DFT results

[r2SCAN-D4/SMD//B3LYP-D4 with no outer waters and a literature proton hydration energy] solution equilibrium C5H2F6O2 ⇄ C5HF6O2⁻ + H⁺ (solvent: water), ligand, in any protonation state: hexafluoroacetylacetonate (remark: the same calculation in ωB97M-V/SMD missed its lab check; the method's mean absolute error on like measurements is 3.4 log units): −log₁₀ K_a (T = 25 °C) = 0.3
[ωB97M-V/SMD//B3LYP-D4 with no outer waters and a literature proton hydration energy] [Zn(NO3)(H2O)5]⁺ = [Zn(NO3)(OH)(H2O)3] + H2O + H⁺ (aqueous), ligand, in any protonation state: nitrate (remark: this method missed its lab check; the method's mean absolute error on like measurements is 4.1 log units): −log₁₀ K_a (T = 25 °C) = 6.4, standard Gibbs energy of reaction (Δ_rG°) at 25 °C = 36.7 kJ mol⁻¹
[LC-ωPBE-D3(BJ)/SMD//B3LYP-D4 with no outer waters and a literature proton hydration energy] H⁺ release from aqueous [Pd(OH)(H2O)3]⁺ to form dissolved [Pd(OH)2(H2O)2] (remark: the same calculation in ωB97M-V/SMD missed its lab check; the method's mean absolute error on like measurements is 4.1 log units): −log₁₀ K_a (T = 25 °C) = 5.5
[DLPNO-CCSD(T)/CBS//B3LYP-D4 plus ωB97M-V/SMD solvation with no outer waters and a literature proton hydration energy] H⁺ release from aqueous [RuO2(OH)(H2O)2]⁺ to form dissolved [RuO(OH)4] (remark: the same calculation in ωB97M-V/SMD missed its lab check; the method's mean absolute error on like measurements is 4.4 log units; a closed shell was kept, though an open one is lower): −log₁₀ K_a (T = 25 °C) = -2.6
[ωB97M-V/SMD//B3LYP-D4 with 12 explicit outer waters plus a DLPNO-CCSD(T) correction found without them] solution equilibrium C2H7NO ⇄ C2H6NO⁻ + H⁺ (solvent: water), ligand, in any protonation state: ethanolamine (remark: the method's mean absolute error on like measurements is 1.0 log units): −log₁₀ K_a (T = 25 °C) = 14.7
[PBE0-D3(BJ)/SMD//B3LYP-D4 with 12 explicit outer waters] H⁺ release from aqueous [Zr(OH)3(H2O)3]⁺ to form dissolved [Zr(OH)4(H2O)2] (remark: the same calculation in ωB97M-V/SMD missed its lab check; the method's mean absolute error on like measurements is 2.2 log units): −log₁₀ K_a (T = 25 °C) = 5.2
[r2SCAN-D4/SMD//B3LYP-D4 with 12 explicit outer waters] solution equilibrium C6H8O7 ⇄ C6H7O7⁻ + H⁺ (solvent: water), ligand, in any protonation state: citrate (remark: the method's mean absolute error on like measurements is 2.0 log units): −log₁₀ K_a (T = 25 °C) = 1.5
[LC-ωPBE-D3(BJ)/SMD//B3LYP-D4 with no outer waters and a literature proton hydration energy] the aqueous equilibrium [VO2Cl(OH)]⁻ ⇌ [VO3Cl]²⁻ + H⁺ (remark: the same calculation in ωB97M-V/SMD missed its lab check; the method's mean absolute error on like measurements is 4.1 log units): −log₁₀ K_a (T = 25 °C) = 13.9
[PBE0-D3(BJ)/SMD//B3LYP-D4 with no outer waters and a literature proton hydration energy] solution equilibrium C6H9N3O2 ⇄ C6H8N3O2⁻ + H⁺ (solvent: water), ligand, in any protonation state: L-histidinate (remark: the same calculation in ωB97M-V/SMD missed its lab check; the method's mean absolute error on like measurements is 3.8 log units): −log₁₀ K_a (T = 25 °C) = 13.2
[LC-ωPBE-D3(BJ)/SMD//B3LYP-D4 with no outer waters and a literature proton hydration energy] acid ionization [SnCl3(OH)(H2O)2](aq) ⇌ H⁺(aq) + [SnCl3(OH)2(H2O)]⁻(aq) (remark: the same calculation in ωB97M-V/SMD missed its lab check; the method's mean absolute error on like measurements is 4.1 log units): −log₁₀ K_a (T = 25 °C) = 2.7
[PBE0-D3(BJ)/SMD//B3LYP-D4 with no outer waters and a literature proton hydration energy] H⁺ release from aqueous [AlF2(H2O)4]⁺ to form dissolved [AlF2(OH)(H2O)3] (remark: the same calculation in ωB97M-V/SMD missed its lab check; the method's mean absolute error on like measurements is 4.1 log units): −log₁₀ K_a (T = 25 °C) = 6.7
[PBE0-D3(BJ)/SMD//B3LYP-D4 with no outer waters and a literature proton hydration energy] addition of H2O to [SbF3(OH)]⁻ with loss of H⁺ to form [SbF3(OH)2]²⁻ in aqueous media (remark: the same calculation in ωB97M-V/SMD missed its lab check; the method's mean absolute error on like measurements is 4.1 log units): −log₁₀ K_a (T = 25 °C) = 21.2
[DLPNO-CCSD(T)/CBS//B3LYP-D4 plus ωB97M-V/SMD solvation with no outer waters and a literature proton hydration energy] reaction [YCl(H2O)7]²⁺ ⇌ [YCl(OH)(H2O)6]⁺ + H⁺ in aqueous solution (remark: the same calculation in ωB97M-V/SMD missed its lab check; the method's mean absolute error on like measurements is 4.4 log units): −log₁₀ K_a (T = 25 °C) = 9.1
[ωB97M-V/SMD//B3LYP-D4 with 12 explicit outer waters plus a DLPNO-CCSD(T) correction found without them] addition of H2O to [GeF(OH)4]⁻ with loss of H⁺ to form [GeF(OH)5]²⁻ in aqueous media (remark: the same calculation in ωB97M-V/SMD missed its lab check; the method's mean absolute error on like measurements is 1.9 log units): −log₁₀ K_a (T = 25 °C) = 14.4
[r2SCAN-D4/SMD//B3LYP-D4 with 12 explicit outer waters] dissociation of aqueous C6H10N3O2⁺ into H⁺ and C6H9N3O2, ligand, in any protonation state: L-histidinate (remark: the method's mean absolute error on like measurements is 2.0 log units): −log₁₀ K_a (T = 25 °C) = 5.3
[ωB97M-V/C-PCM//B3LYP-D4 with no outer waters and a literature proton hydration energy] H⁺ dissociation from aqueous [Sn(OH)5(H2O)]⁻ to form [Sn(OH)6]²⁻ (remark: the same calculation in ωB97M-V/SMD missed its lab check): −log₁₀ K_a (T = 25 °C) = 13.9